Simulation summary

With r2SCAN, we obtain for Cl6Na3Tb [Pca2_1] (remark: 4f levels left out) a calculated band gap of 5.75 eV. Calculations on WS2 with 25% MoS2, doped with 10^20.65 cm⁻³ Ta, grown at 900 °C with anion share 0.6 with VASP (PBEsol) yield a log10 of the holes per cm³ of 20.65, a log10 of the solubility per cm³ of 20.89 and a supersaturation of -0.175 eV. With r2SCAN+rVV10, we obtain for the (010) face of IrLaSb [Pnma] a work function of 3.57 eV. Calculations on KPdTe [P4/nmm] with r2SCAN+rVV10 yield an energy of formation of -0.64 eV/atom.